DFT results

According to optB88-vdW//rev-vdW-DF2, CH2C(O)CHCHCHCH(ads) on Pt(111) (remark: the same calculation in rev-vdW-DF2 missed its lab check) has a formation energy relative to CH4(g), H2O(g) and H2(g) of 5.71 eV.

At the HISS level, a near-interface V_Si in the Si(001)/SiO2 system, interface model 3 (distance to interface 1: 4.9 Å, within Si, site coordination: 4 Si, Fermi level: Si VBM, reference phase: Si) (remark: one site in one model; a nearby site is lower; a lower state of another sort isn't counted; a broken-symmetry spin state; not checked against measurements) shows an E_form(q = 0) of 4.07 eV.

According to hybrid DFT (HSE06), N on O's site near the interface of amorphous HfO2 on amorphous InGa3Zn2O8 (0.1 Å into the amorphous InGa3Zn2O8 from interface 1, at a site bonded to 2 Hf + 1 In, Fermi level at the VBM of amorphous InGa3Zn2O8, against N2 molecules and O2 molecules) (remark: one site in one model; includes a wider rearrangement of the stack; not converged with the cell's size; its depth differs with its charge; not checked against measurements) has an E_form(q = +1) of 1.76 eV.

According to HISS, a Ga vacancy near the Al2O3/Ga-terminated GaAs(001) interface (6.1 Å into the GaAs from interface 1, the upper cation-terminated (001) face of GaAs against Al2O3, at a site bonded to 4 As, Fermi level at the VBM of GaAs, against α-Ga) (remark: one site in one model; not converged with the cell's size; a broken-symmetry spin state; a hybrid's energy for a metal is a doubtful reference; not checked against measurements) has an E_form(q = -1) of 4.94 eV.

At the optB88-vdW//rev-vdW-DF2 level, Ru(cyclo[CH2CHCHCHCHCH])(CO)3 adsorbed on Ru(10-15) precovered with 5.9 CO per nm² (1.69 nm² cell) (remark: the same calculation in rev-vdW-DF2 missed its lab check on clean surfaces; an adsorbate's ring lies on the surface, and has nearly left its metal; an adsorbed state may be short-lived) shows a ΔEf [Ru(s), CH4(g), H2O(g), H2(g) reference] of 7.64 eV and a change in adsorption energy relative to the clean surface (positive = weaker binding) of 0.32 eV.

At the r2SCAN+rVV10//rev-vdW-DF2 level, SiHCl2(ads) on Si-terminated t-WSi2(112) with preadsorbed Si (14.5 nm⁻²) (simulation cell of 1.24 nm² in the surface plane) (remark: the same calculation in rev-vdW-DF2 missed its lab check on clean surfaces; an adsorbed state may be short-lived; the search may have missed a lower arrangement of the layer) shows a formation energy relative to HCl(g), SiH4(g) and H2(g) of -2.82 eV and a change in adsorption energy relative to the clean surface (positive = weaker binding) of -0.03 eV.

According to DD-PBE0, an O vacancy in amorphous In-Ge oxide (In:Ge = 5:1) (mean over sites, Fermi level at the conduction band minimum, against ½O2) (remark: a learned potential made the glass; not checked against measurements; some of its traps are shallow in r2SCAN, and may ionise in a larger cell; at some sites another trap is over 1 eV lower) has an E_form, charge state 0 of 3.08 eV.

According to RPBE//rev-vdW-DF2, CH2OH on Cp-precovered Rh(111) (1.9 Cp/nm²) (simulation cell of 1.57 nm² in the surface plane) (remark: the same calculation in rev-vdW-DF2 missed its lab check on clean surfaces) has a formation energy relative to CH4(g), H2O(g) and H2(g) of 1.91 eV.

According to RPBE//rev-vdW-DF2, Al-terminated RuAl(100) with 16.7 H per nm² preadsorbed plus a further adsorbed H atom (simulation cell of 1.07 nm² in the surface plane) (remark: the same calculation in rev-vdW-DF2 missed its lab check on clean surfaces; the layer rearranges into a higher form than its reference, and a lower one may exist) has a formation energy w.r.t. H2 gas of -0.15 eV and a change in adsorption energy relative to the clean surface (positive = weaker binding) of 0.02 eV.

According to DFT (r2SCAN), Si_Ga near the Si3N4/Al0.25Ga0.75N heterointerface on the polar faces (1.5 Å into the Al0.25Ga0.75N from interface 2, the N face, (000-1), of Al0.25Ga0.75N against Si3N4, at a site bonded to 4 N, Fermi level at the VBM of Al0.25Ga0.75N, against Si and α-Ga) (remark: one site in one model; not checked against measurements) has an E_form(q = +1) of -3.13 eV.

According to hybrid DFT (HSE06), an O monovacancy close to the am-SiO2/beta-Ga2O3(-201) heterointerface (3.0 Å into the amorphous SiO2 from interface 1, at a site bonded to 2 Si, Fermi level at the VBM of β-Ga2O3, against O2 molecules) (remark: one site in one model; not converged with the cell's size; not checked against measurements) has an E_form(q = +2) of -0.49 eV.

At the rev-vdW-DF2 level, ScI* on ScSi(010) (Sc/Si termination, cell with c < a < b) (remark: this method missed its lab check) shows a formation energy w.r.t. Sc(s) + HI(g) + H2(g) of -1.71 eV.

At the hybrid DFT (HSE06) level, substitutional Sn on an Ga site near the amorphous Al2O3/amorphous InGa3Zn2O8 interface (1.1 Å into the amorphous InGa3Zn2O8 from interface 1, at a site bonded to 4 O, Fermi level at the VBM of amorphous InGa3Zn2O8, against grey Sn and α-Ga) (remark: one site in one model; a hybrid's energy for a metal is a doubtful reference; not checked against measurements) shows an E_form(q = +1) of -1.39 eV.

According to DFT (r2SCAN), an H interstitial near the interface of pseudomorphic In0.5Ga0.5As with InP(001) (7.0 Å into the InP from interface 1, bonded to 1 P at charge +1, bonded to 1 In at charge -1, Fermi level at the VBM of In0.5Ga0.5As, against H2 molecules) (remark: one site in one model; not checked against measurements) has an E_form(q = 0) of 1.67 eV.

At the RPBE//rev-vdW-DF2 level, Al(CH3)2 adsorbate on gamma-TiAl(110) (Al termination) precovered with I at 7.3 nm⁻² (simulation cell of 1.37 nm² in the surface plane) (remark: the same calculation in rev-vdW-DF2 missed its lab check on clean surfaces; the surface itself rearranges; the layer rearranges into a lower form than its reference; an adsorbed state may be short-lived; the layer has a lower arrangement that the search missed; the search may have missed a lower arrangement of the layer; may include a further rebuilding of the surface) shows a formation energy w.r.t. Al(s) + CH4(g) + H2(g) of 1.51 eV.

According to rev-vdW-DF2, SiH3 adsorbed on the Si-terminated Mo3Si(110) surface pre-covered by 5.9 I nm⁻² (simulation cell of 1.35 nm² in the surface plane) (remark: this method missed its lab check on clean surfaces; an adsorbed state may be short-lived) has an E_f (vs. SiH4(g), H2(g)) of 0.26 eV and a change in adsorption energy relative to the clean surface (positive = weaker binding) of 1.44 eV.

According to rev-vdW-DF2, CH3C(CH2)N on Al/Cu-terminated θ-CuAl2(101) (remark: this method missed its lab check) has a formation energy relative to CH4(g), NH3(g) and H2(g) of 2.43 eV.

According to optB88-vdW//rev-vdW-DF2, Hf(cyclo[CCHCHCHCH])(NH)Cl adsorbed on Hf/N-terminated HfN(100) (remark: the same calculation in rev-vdW-DF2 missed its lab check) has a formation energy relative to Hf(s), CH4(g), HCl(g), NH3(g) and H2(g) of -0.14 eV.

According to HISS, O vacancy in the vicinity of the a-Al2O3/a-HfO2 interface (a-Al2O3 side, 0.1 Å from interface 1, local coordination 1 Al + 2 Hf, Fermi level at the valence band maximum of a-HfO2, O2 molecule reference) (remark: one site in one model; not checked against measurements) has an E_form(q = 0) of 7.16 eV, an E_form(q = -1) of 12.66 eV and an E_form(q = -2) of 18.93 eV.

According to DFT (r2SCAN), N_O near the SiO2/Al0.25Ga0.75N heterointerface on the polar faces (2.2 Å into the amorphous SiO2 from interface 1, the metal face, (0001), of Al0.25Ga0.75N against SiO2, at a site bonded to 2 Si, Fermi level at the VBM of Al0.25Ga0.75N, against N2 molecules and O2 molecules) (remark: one site in one model; not checked against measurements) has an E_form(q = +1) of 4.76 eV and an E_form(q = 0) of 5.09 eV.

At the optB88-vdW//rev-vdW-DF2 level, CH3CO adsorbed on the Al-terminated NiAl(100) surface (remark: the same calculation in rev-vdW-DF2 missed its lab check) shows a formation energy relative to CH4(g), H2O(g) and H2(g) of 0.11 eV.

At the DFT (r2SCAN) level, an H at an O vacancy site in amorphous In Nb oxide with In and Nb in the atomic ratio 5:1 (mean over sites, EF = E_CBM, vs. ½O2 and ½H2) (remark: a learned potential made the glass; not checked against measurements; single trapped electrons weren't searched, and may be lower in hybrids) shows an E_form, charge state +1 of 2.99 eV.

At the RPBE//rev-vdW-DF2 level, CH adsorbed on Al-terminated D023-ZrAl3(110) (remark: the same calculation in rev-vdW-DF2 missed its lab check) shows an E_f (vs. CH4(g), H2(g)) of 1.43 eV.

According to RPBE//rev-vdW-DF2, Zr(cyclo[CCHCHCHCH])Cl3 adsorbed on Si-terminated ZrSi2(021) (axes c < a < b) (remark: the same calculation in rev-vdW-DF2 missed its lab check) has a ΔEf [Zr(s), CH4(g), HCl(g), H2(g) reference] of 1.58 eV.

At the hybrid DFT (HSE06) level, nitrogen vacancy (V_N) in the vicinity of the Si3N4/GaN(1-100) interface (6.3 Å into the GaN from interface 2, at a site bonded to 4 Ga, Fermi level at the VBM of GaN, against N2 molecules) (remark: one site in one model; not checked against measurements) shows an E_form(q = +1) of 1.10 eV, an E_form(q = 0) of 4.12 eV and an E_form(q = -1) of 7.22 eV.

According to DFT (r2SCAN), F at an interstitial site in a-InGaZnO4 (site where it relaxes to a fluoride ion in the -1 charge state, F coordinated to two Zn (2.01, 2.10 Å) and one In (2.27 Å), Fermi level at the CBM, referenced to ½F2) (remark: a learned potential made the glass; not checked against measurements; one site in one model; includes a lasting rearrangement of the glass) has an E_form, charge state -1 of -3.06 eV.

At the r2SCAN+rVV10//rev-vdW-DF2 level, CH3C(CH2)(CH3)N adsorbed on the Si-terminated TaSi2(10-12) surface precovered with 15.7 Si atoms/nm² (simulation cell of 1.53 nm² in the surface plane) (remark: the same calculation in rev-vdW-DF2 missed its lab check on clean surfaces; the layer rearranges into a lower form than its reference; the layer has a lower arrangement that the search missed; the layer is metastable) shows a formation energy relative to CH4(g), NH3(g) and H2(g) of 1.76 eV.

According to RPBE//rev-vdW-DF2, OH adsorbed on Ir(111) with a precoverage of 5.8 CH3C nm⁻² (simulation cell of 1.03 nm² in the surface plane) (remark: the same calculation in rev-vdW-DF2 missed its lab check on clean surfaces) has an E_f (vs. H2O(g), H2(g)) of 0.82 eV and a change in adsorption energy relative to the clean surface (positive = weaker binding) of 0.15 eV.

At the DFT (r2SCAN) level, Ga at the As site near the cation-terminated In0.5Ga0.5As(001) interface with Al2O3 on top (2.6 Å into the In0.5Ga0.5As from interface 1, the upper cation-terminated (001) face of In0.5Ga0.5As against Al2O3, at a site bonded to 2 Ga + 2 In, Fermi level at the VBM of In0.5Ga0.5As, against α-Ga and grey As) (remark: one site in one model; includes a wider rearrangement of the stack; not converged with the cell's size; its depth differs with its charge; not checked against measurements) shows an E_form(q = +2) of 1.19 eV and an E_form(q = +1) of 1.53 eV.

According to hybrid DFT (HSE06), a molecule of O2 occupying an interstice in an amorphous oxide of Ga and Zn in the atomic ratio 1:1 (adjacent to a void, where the 0 charge state is a spin-triplet O2 molecule with one O coordinated to Zn at 2.33 Å and the other to no cation, EF at the conduction band edge, with respect to gaseous O2) (remark: a learned potential made the glass; not checked against measurements, and a related check on crystals missed; without dispersion; one site in one model) has an E_form, charge state 0 of 0.79 eV and an E_form, charge state -1 of -0.60 eV.

At the rev-vdW-DF2 level, CHCHCC adsorbed on Al-terminated Ni2Al3(10-11) (remark: this method missed its lab check) shows an E_f (vs. CH4(g), H2(g)) of 4.76 eV.

According to HISS, an O vacancy close to the o-HfO2(100)/a-SiO2 heterointerface (3.0 Å into the orthorhombic HfO2 from interface 2, at a site bonded to 4 Hf, Fermi level at the VBM of orthorhombic HfO2, against O2 molecules) (remark: one site in one model; not checked against measurements) has an E_form(q = +1) of 1.97 eV, an E_form(q = 0) of 6.67 eV, an E_form(q = -1) of 12.78 eV and an E_form(q = -2) of 18.63 eV.